According to DFT-HSE06, the oxygen-gold pair (O_i–Au_Si) in silicon (charge 0, spin 1/2, about Cs symmetry, nucleus: Si with 3 Si at 2.33 to 2.36 Å and 1 Au at 2.42 Å, with the most spin, mean of 2 alike) has a N↑ − N↓ in the atom's Voronoi cell of 0.186 electrons, a PAW-sphere s spin population of the atom of 0.011 electrons, a p-projected spin magnetization within the atom's PAW sphere of 0.071 electrons and a d-projected spin magnetization within the atom's PAW sphere of 0.001 electrons.
At the r2SCAN+rVV10 level, a surface O atom (bonded to H and Si, and to Ge of the adsorbate; donating an H bond to O; level with the adsorbate-free surface's top heavy atom) beside intact adsorbed GeF4 on α-cristobalite SiO2(101) with 4.9 single silanols per nm² (coverage 0.61 per nm²) (remark: at best metastable, as a reacted form is lower) shows an O-H bond distance of 0.97 Å, an O-Si bond distance of 1.67 Å, a bond length between surface O and adsorbate Ge of 2.14 Å and a r(H···O) as hydrogen-bond donor of 2.23 Å.
According to DFT-HSE06, the hydrogen-oxygen pair (H_i–O_C) in 4H-silicon carbide [P6_3mc, #186] (ground-state configuration in each charge state) (remark: its two charges lie on unlike sites or axes; not checked against measurements) has a (1+/1−) transition level above the valence band of 2.93 eV, a pressure derivative of the (+1/-1) level position above the valence-band maximum of 5 meV/GPa and a pressure coefficient of the (+1/-1) transition level relative to the conduction band, as depth below the CBM of -2 meV/GPa.
At the DFT-r2SCAN level, gadolinium at the aluminum position (Gd_Al) in aluminum nitride shows a gadolinium Bader net charge at a total defect charge of 0 of 1.86 e.
At the rev-vdW-DF2 level, one N atom filling a monovacancy 2.1 Å beneath the Cu(111) surface (relaxed N position: off-site) shows a height of N relative to the top atomic plane of the clean surface of -0.76 Å, a N off-centering distance of 2.00 Å, a N–Cu nearest-neighbour distance of 1.85 Å, a partial charge on N from Bader analysis of -1.03 e and a largest atomic displacement in the host lattice of 0.26 Å.
At the r2SCAN ΔSCF on r2SCAN+rVV10 geometries level, a C atom (bonded to O and 2 C, and to Ru of the surface; one of 2 alike) of intact adsorbed acetylacetone (enol) on clean Ru(0001) surface (coverage = 0.99/nm2) (remark: not checked against measurements) shows a core-level C 1s binding-energy shift (relative to C bonded to O and 2 C in gaseous Hacac, 1.31, 1.38 and 1.49 Å from its heavy neighbours, after adding the adsorbate-free surface's work function) of -1.84 eV, an initial-state part of the C 1s shift (relative to C bonded to O and 2 C in gaseous Hacac, 1.31, 1.38 and 1.49 Å from its heavy neighbours, after adding the adsorbate-free surface's work function) of 1.35 eV and a final-state (screening) part of the C 1s shift (relative to C bonded to O and 2 C in gaseous Hacac, 1.31, 1.38 and 1.49 Å from its heavy neighbours, after adding the adsorbate-free surface's work function) of -3.19 eV.
According to LAK on r2SCAN geometries, an O atom (bonded to 2 In, 1 Ga and 1 Zn; to 2 In and 1 Zn without the defect; 2.43 Å from the defect) at interstitial H (charge -1; as H on metal; nearest metals Zn at 1.7 Å, In at 2.0 Å, Zn at 2.1 Å, Ga at 2.7 Å and Ga at 3.4 Å) in a-InGaZnO4 (cooling rate 270 K/ps) (remark: such values missed their lab check; a learned potential made the glass; usually not the lowest form at this charge) has a C_Q(¹⁷O) of -0.94 MHz.
According to DFT-r2SCAN, the Y vacancy on Al-terminated D019 Al3Y(10-11) (ideal cut, lowest-energy termination) (remark: this method missed its lab check on pure metals' adatoms; its lowest form is Al vacancy plus Al on Y's site; a lower path may exist; may not be converged with the cell's size; this ideal face wouldn't be stable in equilibrium) has a migration barrier along [010] of 3.00 eV, a sum of formation and migration energies for diffusion along [010], stoichiometric composition at 300 °C of 3.40 eV and a saddle-point energy for migration along [010] relative to the path's lowest metastable state of 2.59 eV.
At the DFT-HSE06 level, Be on Zn's site in wurtzite ZnO [P63mc] (neutral) shows a minimum principal value of the onsite force-constant tensor Φ_ii of the beryllium atom of 10.6 eV/Å², an intermediate principal value of the onsite force-constant tensor Φ_ii of the beryllium atom of 10.6 eV/Å² and an on-site IFC of Be (stiffest axis) of 11.1 eV/Å².
According to B2GP-PLYP-D3(BJ)//ωB97X-D3(BJ), gaseous MoBr2(CO)3 (name: dibromotricarbonylmolybdenum) (remark: not checked against measurements; a ground state's spin is unsure) has a vertical ionisation energy (VIE) of 8.66 eV, an adiabatic ionization potential of 8.21 eV, a vertical electron affinity (VEA) of 2.50 eV and an adiabatic electron affinity (AEA) of 3.33 eV.
At the DFT-PBEsol level, polar orthorhombic (Pca21) ZrO2 with Sn on 12.5% of the cation sites (0 GPa, one Zr28Sn4O64 quasirandom supercell, spatially uniform +P to −P switching, tetragonal pathway) (remark: not checked against measurements) shows a barrier height for polarization switching of 36.7 meV per formula unit, a ΔE between final and initial polarization states, E_final − E_initial, with dopants kept on their original sites of 0.1 meV per formula unit and a ferroelectric polarization P_s along c, half of the total reversal 2P_s of 49.9 μC cm⁻².
At the DFT-r2SCAN level, Pbcn-phase HfO2 (on a (011) polar-phase template at +2% epitaxial strain, each phase in its own minimum-energy orientation) (remark: not checked against measurements) shows a pseudocubic short-axis length of 4.830 Å, an intermediate pseudocubic lattice constant of 5.352 Å and a long-axis lattice parameter of the pseudocubic cell of 5.639 Å.
At the HSE06 ΔSCF level, an O atom (bonded to 1 Si at 1.71 Å and 2 Hf at 2.08 to 2.12 Å; 2.0 Å from the defect's centre; 0.1 Å into the monoclinic HfO2 from the interface) at an O vacancy (charge -1; spin moment 1 μB; 0.2 Å into the monoclinic HfO2 from the interface) in a stack of HfO2 (monoclinic, (001) orientation) on SiO2 (amorphous) (remark: atoms' shifts narrowly missed their lab check; one small model of the interface; the mean of any spin-split line) shows a defect-induced shift in the O 1s binding energy of the same atom of -0.81 eV.
At the ωB97M-V/C-PCM//B3LYP-D4 level, the oxidation of the Ge–Si bond in the SiGe cluster model Ge(OH)3-SiH3 by H2O2 in aqueous solution (with 3 extra water molecules treated explicitly, 1 mol L⁻¹ etchant, oxidation via a multistep mechanism) (remark: this method missed its lab check; in ωB97M-V/SMD it lies below a neighboring minimum, so is no barrier from that side) shows a Gibbs free energy of TS4 (Si–O cleavage and H transfer) relative to the separated reactants at 25 °C of 7.3 kJ/mol.
According to r2SCAN+rVV10, CF2/(2×1)-O/Mo(110) with half a monolayer of threefold-site O (0.89 intact molecules per nm²) has a d_min(F_ads-Mo_surf) of 2.40 Å, a d_min(C_ads-Mo_surf) of 2.11 Å and a largest adsorption-induced change in C-F bond length of 0.131 Å.
At the r2SCAN-D4//ωB97X-D3(BJ) level, gaseous Ru(OAc) (name: (acetato)ruthenium) shows an E_elec(S = 1/2) − E_elec(S = 3/2) of 0.40 eV.